A substitutional In impurity at the vanadium site in HfVS4 (P-3m1, trigonal) (1 in every 6 substituted) was studied in HSE06+D3(BJ), where its net spin moment of the cell equals 4.009 μB and its largest spin moment on one atom equals 1.353 μB. A neutral Hg-site vacancy in MgHgI2 (P63/mmc, hexagonal) (32-atom supercell, referenced to the pure elements) was studied in PBEsol, where its formation energy equals -0.32 eV. KScSeS (C2/m, monoclinic) was studied in MACE-MPA-0 (machine-learned potential), where its formation energy equals -1.68 eV per atom. Within PBEsol, a substitutional Ag impurity at the Pd site in V6PdSb (Pm-3, cubic) (1 in every 4 substituted) is found to have a lattice constant a of 4.827 Å, a mean distance from the doped site to its 12 nearest neighbours of 2.708 Å and a change in volume per atom of 0.399 %. Mn2Cr6Co (Immm, orthorhombic) was studied in r2SCAN (remark: doubtful), where its magnetic moment equals 0.04 μB per atom. Within HSE06, a (11-20)-oriented δ-Pd2Al3 surface (6.3 Å thick layer) (remark: doubtful: it includes the strain energy of another functional's geometry) is found to have a surface energy of 1.49 J/m². Nb5Ge3 (Fmmm, orthorhombic) was studied in r2SCAN, where its lattice constant a equals 9.452 Å, its lattice constant b equals 9.458 Å and its lattice constant c equals 12.03 Å. Within r2SCAN+D3(BJ)-ATM, a neutral Pd-site vacancy (4-fold site) in Y2Pd3RhGe4 (P-4m2, tetragonal) (40-atom simulation cell) is found to have a density of states within about 0.4 eV of the Fermi level of 0.472 states/eV per atom. A neutral F interstitial defect in Ac2ZnMnO6 (C2/m, monoclinic) (30-atom supercell, referenced to the pure elements) was studied in HSE06 (remark: doubtful: it includes the strain energy of another functional's geometry), where its formation energy equals 1.31 eV. Y2AgZn3Ga4 (P-4m2, tetragonal) was studied in r2SCAN-L, where its density of states within about 0.4 eV of the Fermi level equals 0.345 states/eV per atom. Within LDA, a neutral Te-site vacancy (site 2 of 3) in Mg2Zn3S2Te3 (Cm, monoclinic) (30-atom supercell, referenced to the pure elements) (remark: doubtful: it includes the strain energy of another functional's geometry) is found to have a formation energy of 2.58 eV. A neutral Rh-site vacancy in BaRh2B2 (I4/mmm, tetragonal) (25-atom supercell, referenced to the pure elements) was studied in PBEsol, where its formation energy equals 3.92 eV.